DFT results

When NaGeBiTe3 (P3m1) is calculated with DFT (PBEsol), the wavenumber of the lowest-lying optical phonon at the Brillouin zone centre (negative if imaginary) is 51.62 cm^-1.
We ran DFT (LDA) on a Co dopant on a Ga site (Co(Ga)) in D019 Mn3Ga (substitution level 1/6) (remark: not the ground state) and found that its mean density of states in a window of roughly ±0.4 eV centred on E_F is 1.380 states/eV per atom, its spin polarization ratio near the Fermi energy is -5.80 %, its net spin magnetisation per cell is 57.09 Bohr magnetons and its largest atomic spin magnetic moment is 3.181 Bohr magnetons.
When a Gd dopant on a Ti site (Gd(Ti)) (site 2 of 2) in D024 TiPd3 (P63/mmc, no. 194) (substitution level 1/12) is calculated with DFT (r2SCAN), the spin polarization ratio near the Fermi energy is -0.45 %, the net spin magnetisation per cell is 7 Bohr magnetons and the largest atomic spin magnetic moment is 7.045 Bohr magnetons.
We ran r2SCAN+rVV10 on a Nb dopant on a Mo site (Nb(Mo)) (8-fold site) in V4Mo3Co (P4/mmm, no. 123) (substitution level 1/12) and found that its mean density of states in a window of roughly ±0.4 eV centred on E_F is 0.832 states/eV per atom, its spin polarization ratio near the Fermi energy is 19.88 %, its net spin magnetisation per cell is 5.371 Bohr magnetons and its largest atomic spin magnetic moment is 1.519 Bohr magnetons.
We ran HSEsol on a neutral Bi vacancy in Y3As2Bi (P-3m1) (24-atom cell) and found that its mean density of states in a window of roughly ±0.4 eV centred on E_F is 0.246 states/eV per atom.
We ran DFT (LDA) on an In dopant on a Cd site (In(Cd)) in ordered Cd0.25Zn0.75Se0.75Te0.25 (R3m, no. 160) (substitution level 1/4) (remark: doubtful: it includes the strain energy of another functional's geometry) and found that its energy of substitution is 0.97 eV.
When CaIr4Zn8 (I4/mmm, no. 139) is calculated with TPSS, the mean density of states in a window of roughly ±0.4 eV centred on E_F is 0.383 states/eV per atom.
We ran r2SCAN+D3(BJ) on LaAuS2 (C2/m) (remark: doubtful) and found that its orientationally averaged effective hole mass (harmonic average) is 0.966 m₀.
When the neutral N self-interstitial (N(i)) in Ga3NAsSb (Cm, no. 8) (calculated in a cell of 36 atoms) is calculated with r2SCAN-L, the mean density of states in a window of roughly ±0.4 eV centred on E_F is 0.124 states/eV per atom.
When BaBi2B2O7 (R32, no. 155) is calculated with hybrid DFT (HSE06), the orientationally averaged effective hole mass (harmonic average) is 1.134 m₀.
We ran vdW-DF-C09 on a C dopant on a Se site (C(Se)) in 2H-WSe2 (substitution level 1/16) (remark: doubtful: it includes the strain energy of another functional's geometry) and found that its energy of substitution is 2.93 eV.
When a Zr dopant on a Hf site (Zr(Hf)) (site 2 of 3) in Hf3Ti4C2N5 (R3m, no. 160) (x_Zr = 11.1%) is calculated with DFT (r2SCAN), the mean density of states in a window of roughly ±0.4 eV centred on E_F is 0.328 states/eV per atom.
We ran r2SCAN-L on Pb substituting for Si in Nb3Si2 (P4/mbm) (1 in 12) and found that its mean density of states in a window of roughly ±0.4 eV centred on E_F is 0.575 states/eV per atom.
When the (100) face of ordered Ga0.2Al0.8P0.2Sb0.8 (Imm2, no. 44) (6.4 Å thick film) is calculated with HISS, the calculated VBM–CBM gap is 0.87 eV.
We ran DFT (r2SCAN) on C substituting for P in HfRh6SiP3 (P-6) (16.7% C) and found that its mean density of states in a window of roughly ±0.4 eV centred on E_F is 0.427 states/eV per atom.
When a Bi dopant on an As site (Bi(As)) (4-fold site) in La2Pd4As3Te (P-4m2, no. 115) (x_Bi = 16.7%) is calculated with HSEsol, the mean density of states in a window of roughly ±0.4 eV centred on E_F is 0.344 states/eV per atom.
We ran hybrid DFT (HSE06) on BaLaTi2O6 (P4/mmm, no. 123) and found that its mean density of states in a window of roughly ±0.4 eV centred on E_F is 0.222 states/eV per atom.
When the (100) face of V3Mo (Immm, no. 71) (9.0 Å thick film) is calculated with r2SCAN+rVV10, the calculated VBM–CBM gap is 0.00 eV.
When the (100) surface of BaAg2BSe4 (I-42m) (17.0 Å film) is calculated with DFT (r2SCAN), the average nearest-neighbour interatomic distance is 2.357 Å, the z_max − z_min of the slab's atomic positions is 16.27 Å and the shortest interatomic distance d_min is 2.049 Å.
We ran BLYP+U+SOC on EuZn2SiGe (Cmcm, no. 63) (remark: doubtful: it includes the strain energy of another functional's geometry) and found that its mixing enthalpy with respect to I4/mmm EuZn2Si2 and I4/mmm EuZn2Ge2 is 2.193 meV atom⁻¹.
We ran PET-OMat-S (machine-learned potential) on the (0001) face of Mn3C2 (R-3c, no. 167) (4.4 Å thick film) and found that its γ_surf is 2.47 J/m².
We ran r2SCAN+SOC on a neutral Ti vacancy in TiMo7 (P4/mmm) (32-atom cell) and found that its mean density of states in a window of roughly ±0.4 eV centred on E_F is 0.641 states/eV per atom.
We ran BEEF-vdW on a Bi dopant on a Pt site (Bi(Pt)) in TiPtTe4 (P-3m1, no. 164) (substitution level 1/4) and found that its mean density of states in a window of roughly ±0.4 eV centred on E_F is 0.587 states/eV per atom.
When the (100) face of FrNaH2 (P4/nmm, no. 129) (13.5 Å thick film) is calculated with MS-PBEl, the IP is 3.73 eV.